DFT results

- Pt(001)/P4mm-BaTiO3(001)/Pt(001) junction in short circuit, TiO2-terminated, 17 cation planes thick, fcc Pt electrodes lattice-matched to the film, sharp monodomain model, top interface's terminal cations fully replaced by Sn, P up toward the top interface, cation planes numbered from the bottom (P-tail) interface: r2SCAN+rVV10 (remark: not checked against measurements) density of states at the Fermi level in cation plane 13 0.00033 per eV per cation, density of states at the Fermi level in cation plane 14 0.00033 per eV per cation, density of states at the Fermi level in cation plane 15 0.0096 per eV per cation, density of states at the Fermi level in cation plane 16 0.017 per eV per cation, density of states at the Fermi level in cation plane 17 0.086 per eV per cation